DFT results

| formula | symmetry | case | method | remark | result |
|---|---|---|---|---|---|
| Ag3AuBa3 | No. 12 | - | DFT-PBEsol | - | formation energy per atom -0.3 eV/atom |
| Cu5Rh | No. 123 | (110) surface, 11.0 Å thick film | HISS | doubtful: it includes the strain energy of another functional's geometry | surface energy per unit area 1.6 J/m2 |
| MoNb2Ta4 | No. 65 | - | DFT-HSE06 | - | cell volume per atom 18 A^3/atom |
| Sn2Ti2ZrSe10 | No. 12 | isolated sheet, thickness of 2 layers | DFT (LDA) | - | VBM depth below vacuum 5.7 eV |
| La2Cu2GeSn | No. 187 | (11-20) surface, 6.6 Å thick film | DFT-r2SCAN | - | surface energy per unit area 1.3 J/m2 |
| NiFeZr4 | No. 97 | substitutional Co on the Ni site (CoNi), site fraction 1/4 | DFT-HSE06 | - | electronic density of states near the Fermi level (within about 0.4 eV) 0.674 states/eV per atom |
| K5Li3O4 | P-43m | - | DFT-HSE06 | - | computed energy band gap 3.5 eV |
| La2NBi | No. 129 | (100) surface, 9.5 Å thick film | BEEF-vdW | - | VBM depth below vacuum 3.2 eV |
| YFBr2 | P63/mmc | sheet, 1 layer | HSE12s | - | computed minimum direct band gap 5.323 eV |
| Hf3Si2 | No. 127 | (100) surface, 10.5 Å thick film | DFT-HSE06 | doubtful: it includes the strain energy of another functional's geometry | surface energy per unit area 2.5 J/m2 |
| ZnCaGe | No. 187 | neutral Zn monovacancy (VZn) (site 1 of 2), pure-element reservoirs, 36-atom supercell | mBEEF | doubtful: it includes the strain energy of another functional's geometry | formation energy E_f 1.2 eV |
| GeSbTe3 | No. 148 | isolated sheet, thickness of 2 layers | HSE06+D3 | - | VBM depth below vacuum 5.0 eV |
| Si3Ge2Sn | No. 8 | (010) surface, d_slab = 8.0 Å, hydrogen termination | DFT-HSE06 | - | computed minimum direct band gap 1.660 eV; surface formation energy with respect to the bulk and H2 molecules 0.178 J/m2 |
| OsO2Cl2 | - | sheet | r2SCAN+SOC | - | electron work function 7.3 eV |
| tin ditelluride | No. 164 | neutral antisite Te on the Sn sublattice (TeSn), supercell of 27 atoms | DFT (LDA) | - | electronic density of states near the Fermi level (within about 0.4 eV) 0.529 states/eV per atom |
| Cd2MgS2Se | No. 44 | (100) surface, 8.3 Å thick film | DFT-PBEsol | - | surface energy per unit area 0.5 J/m2 |
| UNi4Sn | F-43m | neutral Sn vacancy, 24-atom cell, from the pure elements | PET-OMat-S (machine-learned potential) | - | formation energy E_f 0.4 eV |
| YCr6Ge6 | P6/mmm | - | DFT-r2SCAN | - | electronic density of states near the Fermi level (within about 0.4 eV) 0.700 states/eV per atom |
| VTiGe | No. 139 | - | optB88-vdW | - | electronic density of states near the Fermi level (within about 0.2 eV) 0.611 states/eV per atom |
| ZnNi2Sc2 | - | slab cut parallel to the (010) plane, slab thickness of about 8 Å, indexed in the ordered cell, Ni atoms nearest the surface replaced with Co | HISS | - | electronic density of states near the Fermi level (within about 0.2 eV) 0.434 states/eV per atom |
| W2Ta5Ti5 | No. 12 | neutral antisite Ti on the Ta sublattice (TiTa) (site 1 of 3), pure-element reservoirs, 36-atom supercell | DFT-r2SCAN | - | formation energy E_f 0.2 eV |
| Co4Sc3YMg6 | No. 8 | - | HSEsol+SOC | - | electronic density of states near the Fermi level (within about 0.4 eV) 0.397 states/eV per atom |
| full-Heusler SnCo2Mn | - | substitutional Ni on the Co site (NiCo), site fraction 1/16 | DFT (LDA) | doubtful: it includes the strain energy of another functional's geometry | substitution energy 0.1 eV |
| Zn4Cu5Ag | No. 123 | - | DFT (LDA) | doubtful: it includes the strain energy of another functional's geometry | formation energy per atom -0.1 eV/atom |